DFT results

Formula, Space group, System, Method, Remark, Result
α-quartz SiO2, P3221, "interstitial Li, in the growth that favours it most, with chemical potentials relative to the elements of -1.43 eV for Li", r2SCAN with HSE06 band edges, a lower state may be missing; not checked against measurements, formation energy with Fermi level at valence band top (charge +1) -4.33 eV; formation energy with Fermi level in mid gap -0.43 eV
amorphous InGaZnO4 of low density (4.75 g/cm³), -, "O atom (bonded to 2 In and 1 Ga; 3.45 Å from the defect) at an O vacancy (charge +2; the missing O was bonded to 3 In; nearest metals In at 2.2 Å, In at 2.3 Å, In at 2.6 Å, Ga at 3.3 Å and Zn at 3.7 Å)", LAK on r2SCAN geometries, such values missed their lab check; a learned potential made the glass; includes a lasting rearrangement of the glass, quadrupole coupling C_Q of ¹⁷O 3.74 MHz
Mo monomer on Ru(0001) with a quarter of the first-layer atoms replaced by In, -, -, transition-state theory on r2SCAN+rVV10 with PBEsol's prefactor, "not checked against measurements; the slab's magnetism may be an artefact; the added element's arrangement is assumed; the prefactor is assumed, and may be tenfold off", rate per path of exchange with a surface atom (25 °C) 1.2e-26 s⁻¹; rate per path of exchange with a surface atom (100 °C) 6.7e-19 s⁻¹; rate per path of exchange with a surface atom (250 °C) 4.4e-10 s⁻¹; rate per path of exchange with a surface atom (400 °C) 3.3e-05 s⁻¹
gas-phase ion-pair formation e⁻ + PhNMe2 → Ph⁺ + NMe2⁻ + e⁻, -, "parent molecule: N,N-dimethylaniline", PBE0-D3(BJ)//ωB97X-D3(BJ), not checked against measurements, thermochemical threshold energy at 0 K 11.76 eV
amorphous oxide of Ga and Zn in the atomic ratio 1:5, -, "Zn atom (with a share of the trapped electrons; neighbours O at 1.95, 1.97 and 2.16 Å; nearest metal Zn at 2.55 Å; 1.59 Å from the defect) at an O vacancy (charge 0; the missing O was bonded to 4 Zn; nearest metals Zn at 1.6 Å, Zn at 1.7 Å, Zn at 1.7 Å, Zn at 1.9 Å and Zn at 3.7 Å)", r2SCAN ΔSCF, not checked against measurements; a learned potential made the glass, core-level Zn 2p binding-energy shift (relative to its element's mean in the defect-free film) 0.31 eV
amorphous HfO₂ with 6.7 OH per 100 Å² of surface, -, "reaction BCl3 → BCl2* + Cl*, 1.19 nm² slab cell, gas phase at 10 Pa", transition-state theory on rev-vdW-DF2//r2SCAN+rVV10, this method missed its lab check on sticking probabilities; includes a surface proton's move; one patch of a glass that a learned potential made; other bonds change too, log10 of the rate constant of the reaction from the adsorbed state in s⁻¹ (250 °C) 11.7
Ru(CO)₃(N₂) → Ru(CO)₃ + N₂ (gas phase), -, -, PBE0-D3(BJ)//ωB97X-D3(BJ), not checked against measurements, bond dissociation energy at 0 K 0.93 eV
bulk In2O3, Ia-3, etch reaction 1/2 In2O3(s) + 3 Hdmae(g) → In(dmae)3(g) + 1.5 H2O(g) (dmae = 2-dimethylaminoethoxide), RPBE//r2SCAN+rVV10, only r2SCAN+rVV10 has a lab check's verdict, overall reaction energy per atom removed 1.07 eV
a-InGaZnO_x (In:Ga:Zn = 10:1:1), -, -, DD-PBE0, a learned potential made the glass, electronic dielectric constant 4.00
the gas-phase dissociative ionization e⁻ + MeCN → CN + CH3⁺ + 2 e⁻, -, parent molecule: acetonitrile, B2GP-PLYP-D3(BJ)//ωB97X-D3(BJ), this method's mean absolute error is over its lab check's limit, thermochemical threshold energy at 0 K 15.16 eV
gas-phase dissociative electron attachment e⁻ + GeMe2F → GeMeF⁻ + CH3, -, -, PBE0-D3(BJ)//ωB97X-D3(BJ), not checked against measurements, thermochemical threshold energy at 0 K 1.01 eV
isolated neutral Ni–Pd atom pair, -, "lowest electronic state found, interaction energy divided by the bare nuclear Coulomb repulsion", scalar-relativistic r2SCAN, not checked against measurements, screening function (0.3 Å apart) 0.132; screening function (0.35 Å apart) 0.104; screening function (0.4 Å apart) 0.0821; screening function (0.45 Å apart) 0.0662; screening function (0.5 Å apart) 0.0539; screening function (0.6 Å apart) 0.0338
formation of AlI₂* and N(CH₃)₂* from Al(N(CH₃)₂)I2* on the Al-terminated γ-TiAl(110) slab, -, -, rev-vdW-DF2, -, Al-N distance in the transition state (breaking bond) 3.29 Å; magnitude of the transition state's imaginary frequency (rigid slab) 75 cm-1; net Bader charge on the adsorbate in the transition state -1.49 e; zero-point correction to the forward barrier -0.05 eV
gaseous C2H5⁻, -, "singlet, anion of: ethyl radical", ωB97X-D3(BJ), more diffuse functions might bind the anion more; the ion is at best metastable, zero-point energy 1.584 eV; lowest harmonic wavenumber 288 cm-1; highest harmonic wavenumber 3013 cm-1
"Al/F co-substituted TiO₂ (α-PbO₂ type, 16 f.u., 1 Al replacing Ti and 1 F replacing O)", -, "relaxed to zero stress, lowest-energy configuration sampled, SG P1", r2SCAN+rVV10, not checked against measurements; the α-PbO2-type cell's phonons weren't tested, shortest lattice constant 4.524 Å; middle lattice constant 4.880 Å; longest lattice constant 5.486 Å; volume per formula unit 30.28 Å³; largest displacement from an ideal site 0.14 Å
"zb-GaN:Li,Nb with Li on 12.5% and Nb on 12.5% of cation sites", -, "fully relaxed, single Ga₃₆Li₆Nb₆N₄₈ SQS", r2SCAN+rVV10, the same calculation in HSE06 missed its lab check, calculated band gap (counting any defect levels) 1.02 eV